{"formula": "bare Mo(110)", "case": "MoCl5 adsorbed on a full inhibitor layer of hexanethiol (bound by HexSH → C6H13S* + ½ H2; 5.9 per nm²), 1.54 nm² cell", "xc": "r2SCAN+rVV10", "remark": "not checked against measurements; the adsorbed precursor is ionized, so this holds only at about one per cell", "molecular adsorption energy (negative if bound) [eV]": -1.46}
{"formula": "W (110), bare", "case": "HfI4 adsorbed on a full inhibitor layer of butanethiol (bound by BuSH → C4H9S* + ½ H2; 6.1 per nm²), 1.48 nm² supercell", "xc": "r2SCAN+rVV10", "remark": "not checked against measurements", "molecular adsorption energy (negative if bound) [eV]": -0.44}
{"formula": "Cu (111), bare", "case": "tricarbonyl(trimethylenemethane)ruthenium adsorbed on a full inhibitor layer of (dimethylamino)dimethyl(octyl)silane (bound by SiMe2(nOct)(NMe2) → SiC12H28N* + ½ H2; 1.3 per nm²), 1.48 nm² supercell", "xc": "r2SCAN+rVV10", "remark": "not checked against measurements", "molecular adsorption energy (negative if bound) [eV]": -0.59}
{"formula": "Rh (111), bare", "case": "bis(ethylcyclopentadienyl)ruthenium adsorbed on a full inhibitor layer of butanethiol (bound by BuSH → C4H9S* + ½ H2; 7.0 per nm²), less one molecule per cell,, 0.99 nm² supercell", "xc": "rev-vdW-DF2//r2SCAN+rVV10", "remark": "not checked against measurements; its electronic state is in doubt; r2SCAN+rVV10's magnetism here may be an artefact; the reference layer relaxed to a lower form", "molecular adsorption energy (negative if bound) [eV]": -0.63}
{"formula": "amorphous SiO2 surface bearing 4.1 OH groups per nm²", "case": "bis(1-dimethylamino-2-propoxo)nickel adsorbed, 1.45 nm² supercell", "xc": "HSE06-D3(BJ)//r2SCAN+rVV10", "remark": "not checked against measurements; one patch of a glass that a learned potential made; the slab has a lower form", "molecular adsorption energy (negative if bound) [eV]": -2.06}
{"formula": "pristine (100) surface of TiN", "case": "Mo(CO)6 adsorbed on a full inhibitor layer of 1-hexyne (bound by BuCCH → C6H9* + ½ H2; 5.6 per nm²), 1.78 nm² supercell", "xc": "r2SCAN+rVV10", "remark": "not checked against measurements; its electronic state is in doubt", "molecular adsorption energy (negative if bound) [eV]": -0.34}
{"formula": "amorphous Al2O3 with 7.2 OH per nm², carrying the product of O-H* + MoO2Br2 → O-MoO2Br* + HBr", "case": "H2 adsorbed, 1.11 nm² cell", "xc": "ωB97M-V//r2SCAN+rVV10", "remark": "not checked against measurements; one patch of a glass that a learned potential made; the slab has a lower form", "molecular adsorption energy (negative if bound) [eV]": -0.13}
{"formula": "Ru(0001) + (2×2)-O_hcp at θ = 1/4", "case": "HfCl4 adsorbed on a full inhibitor layer of aniline (bound by aniline → C6H6N* + ½ H2; 4.0 per nm²), 1.76 nm² supercell", "xc": "r2SCAN+rVV10", "remark": "not checked against measurements", "molecular adsorption energy (negative if bound) [eV]": -0.44}
{"formula": "amorphous Ta2O5 with 4.7 OH per nm², carrying the product of O-H* + Mo(NMe2)4 → O-Mo(NMe2)3* + HNMe2 (with further changes of bonds)", "case": "H2 adsorbed, 1.27 nm² cell", "xc": "optB88-vdW//r2SCAN+rVV10", "remark": "not checked against measurements; one patch of a glass that a learned potential made; the precursor's own reaction is doubtful; the slab has a lower form", "molecular adsorption energy (negative if bound) [eV]": -0.18}
{"formula": "amorphous Si3N4 with surface densities of 4.3 NH2 and 4.3 NH per nm²", "case": "tricarbonyl(trimethylenemethane)ruthenium adsorbed on a full inhibitor layer of pivalic acid (bound by tBuCOOH + NH2* → C5H9O2* + NH3; 3.4 per nm²), 1.16 nm² supercell", "xc": "HSE06-D3(BJ)//r2SCAN+rVV10", "remark": "not checked against measurements; one patch of a glass that a learned potential made; the slab has a lower form", "molecular adsorption energy (negative if bound) [eV]": -0.44}
{"formula": "native-oxide model for ruthenium consisting of a disordered RuO2 layer on Ru(0001) with 3.8 OH per square nanometre", "case": "tricarbonyl(trimethylenemethane)ruthenium adsorbed on a full inhibitor layer of acetylacetone (enol) (bound by Hacac + OH* → C5H7O2* + H2O; 2.5 per nm²), less one molecule per cell,, 1.57 nm² supercell", "xc": "rev-vdW-DF2//r2SCAN+rVV10", "remark": "not checked against measurements; its electronic state is in doubt; one patch of a glass that a learned potential made", "molecular adsorption energy (negative if bound) [eV]": -0.79}
{"formula": "pristine (100) surface of TiC", "case": "tricarbonyl(trimethylenemethane)ruthenium adsorbed on a full inhibitor layer of butanethiol (bound by BuSH → C4H9S* + H*; 2.5 per nm²), 1.21 nm² supercell", "xc": "optB88-vdW//r2SCAN+rVV10", "remark": "not checked against measurements", "molecular adsorption energy (negative if bound) [eV]": -0.80}
{"formula": "dimerized Si(100)-(2×1) surface saturated with one Cl atom per dimer atom", "case": "Si3H8 adsorbed, 1.18 nm² supercell", "xc": "ωB97M-V//r2SCAN+rVV10", "remark": "not checked against measurements", "molecular adsorption energy (negative if bound) [eV]": -0.37}
{"formula": "amorphous HfO2 surface bearing 6.7 OH groups per nm²", "case": "tetrakis(dimethylamido)hafnium adsorbed on a full inhibitor layer of 1-hexyne (bound by BuCCH + OH* → C6H9* + H2O; 5.0 per nm²), less one molecule per cell,, 1.19 nm² supercell", "xc": "r2SCAN+rVV10", "remark": "not checked against measurements; one patch of a glass that a learned potential made", "molecular adsorption energy (negative if bound) [eV]": -0.83}
{"formula": "amorphous MoO3 with 4.1 OH/nm² (model of the native oxide on Mo)", "case": "dicarbonyl(methylcyclopentadienyl)(nitrosyl)molybdenum adsorbed, 1.46 nm² supercell", "xc": "optB88-vdW//r2SCAN+rVV10", "remark": "not checked against measurements; one patch of a glass that a learned potential made", "molecular adsorption energy (negative if bound) [eV]": -1.28}
{"formula": "Ta (110), bare", "case": "bis(ethylcyclopentadienyl)ruthenium adsorbed on a full inhibitor layer of aniline (bound by aniline → C6H6N* + ½ H2; 2.4 per nm²), less one molecule per cell,, 1.23 nm² supercell", "xc": "optB88-vdW//r2SCAN+rVV10", "remark": "not checked against measurements", "molecular adsorption energy (negative if bound) [eV]": -2.18}
{"formula": "amorphous WO3 with 4.1 OH per nm² (a model of tungsten's native oxide), carrying the product of O-H* + Mo(cht)(CO)3 → O-Mo(CO)3(cht·H)*", "case": "H2 adsorbed, 1.46 nm² supercell", "xc": "HSE06-D3(BJ)//r2SCAN+rVV10", "remark": "not checked against measurements; one patch of a glass that a learned potential made; the precursor's own reaction is doubtful", "molecular adsorption energy (negative if bound) [eV]": -0.12}
{"formula": "hydroxylated rutile SnO2(110), with 4.7 terminal OH and 4.7 bridging OH per nm²", "case": "MoOCl4 adsorbed, 1.29 nm² cell", "xc": "HSE06-D3(BJ)//r2SCAN+rVV10", "remark": "not checked against measurements; a lower, reacted state exists; includes a surface proton's move; sensitive to the slab's thickness", "molecular adsorption energy (negative if bound) [eV]": -1.49}
{"formula": "Pt (111), bare", "case": "H2 adsorbed on a full inhibitor layer of butanethiol (bound by BuSH → C4H9S* + ½ H2; 5.4 per nm²), 1.67 nm² supercell", "xc": "rev-vdW-DF2//r2SCAN+rVV10", "remark": "r2SCAN+rVV10 missed its lab check on layers' densities and losses; the reference surface relaxed to a lower form", "molecular adsorption energy (negative if bound) [eV]": -0.04}
{"formula": "Ir (111), bare", "case": "MoCl5 adsorbed on a full inhibitor layer of aniline (bound by aniline → aniline*; 1.3 per nm²), less one molecule per cell,, 1.59 nm² supercell", "xc": "rev-vdW-DF2//r2SCAN+rVV10", "remark": "not checked against measurements", "molecular adsorption energy (negative if bound) [eV]": -3.68}
{"formula": "NiSi(010) without adsorbates, in the Pnma convention that takes b as the shortest axis", "case": "MoF6 adsorbed, 1.13 nm² supercell", "xc": "optB88-vdW//r2SCAN+rVV10", "remark": "not checked against measurements; a lower, reacted state exists; the adsorbed molecule has a nearly broken bond; the slab has a lower form", "molecular adsorption energy (negative if bound) [eV]": -2.77}